* cubic Nb4Sr3O12 (space group Im-3): r2SCAN atomic volume 13.4 Å^3/atom
* spinel CoCr2O4 (space group Fd-3m): HSE06, on the structure from r2SCAN+U, of the electrons alone, at long wavelengths refractive index anisotropy (Δn) 0.000, refractive index 2.170
* monoclinic NaCo2(SeO4)2(OH)·H2O (space group Cm): derived from displacements and Berry phases for the dielectric response (r2SCAN+U) mean polar phonon frequency 166 cm^-1
* cubic RuSeS (space group P2_13): HSE06 with spin-orbit coupling where it matters, at 300 K hole density-of-states effective mass (HSE06) 5.32 m_0